DFT results

## the reaction CoCp(CO)2(g) + 2 Al(C2H5)3(g) → CoAl(s) + AlCp(g) + 4 C2H4(g) + 2 C2H6(g) + 2 CO(g) + H2(g)
rev-vdW-DF2 results
remark: this method missed its lab check, putting depositions too far uphill
reaction energy (electronic): 3.30 eV
reaction Gibbs energy at 200 °C with all gaseous species at partial pressures of 1 bar: -1.51 eV
reaction Gibbs energy at 300 °C with all gaseous species at partial pressures of 1 bar: -2.40 eV
reaction Gibbs energy at 400 °C with all gaseous species at partial pressures of 1 bar: -3.28 eV

## reaction Ni(iPr-amd)2(g) + 2 SiH3N(CH3)2(g) → NiSi2(s) + 7 C2H4(g) + 6 HCN(g) + 9 H2(g), iPr-amd: N,N'-diisopropylacetamidinate
rev-vdW-DF2 results
remark: this method missed its lab check, putting depositions too far uphill
reaction energy (electronic): 16.08 eV
reaction Gibbs energy at 200 °C with all gaseous species at partial pressures of 1 bar: 0.49 eV
reaction Gibbs energy at 300 °C with all gaseous species at partial pressures of 1 bar: -2.24 eV
reaction Gibbs energy at 400 °C with all gaseous species at partial pressures of 1 bar: -4.97 eV

## the reaction Ni(Me-amd)2(g) + 2 SiH2I2(g) → NiSi(s) + 2 CH3NC(CH3)NCH2(g) + SiI4(g) + 3 H2(g), Me-amd: N,N'-dimethylacetamidinate
RPBE//rev-vdW-DF2 results
remark: this method missed its lab check, putting depositions too far uphill
reaction energy (electronic): 0.67 eV
reaction Gibbs energy at 200 °C with all gaseous species at partial pressures of 1 bar: -1.40 eV
reaction Gibbs energy at 300 °C with all gaseous species at partial pressures of 1 bar: -1.75 eV
reaction Gibbs energy at 400 °C with all gaseous species at partial pressures of 1 bar: -2.11 eV

## reaction Ni(EtCp)2(g) + 2 CH3OH(g) → Ni(s) + 2 HCHO(g) + 7 C2H2(g) + 4 H2(g)
r²SCAN+rVV10//rev-vdW-DF2 results
remark: this method missed its lab check, putting depositions too far uphill
reaction energy (electronic): 20.41 eV
reaction Gibbs energy at 200 °C with all gaseous species at partial pressures of 1 bar: 11.69 eV
reaction Gibbs energy at 300 °C with all gaseous species at partial pressures of 1 bar: 10.21 eV
reaction Gibbs energy at 400 °C with all gaseous species at partial pressures of 1 bar: 8.71 eV